- monolayer GaSe-type GaTe on a polar monolayer of α-In2Se3, 1×1 on 1×1 cells, the polar layer strained to fit, the polar layer's dipole away from GaSe-type GaTe, which lies on its sixfold side: rev-vdW-DF2 with spin-orbit coupling (remark: not checked against measurements) valence band edge of GaSe-type GaTe relative to the vacuum below the polar layer -4.606 eV, conduction band edge of GaSe-type GaTe relative to the vacuum below the polar layer -3.228 eV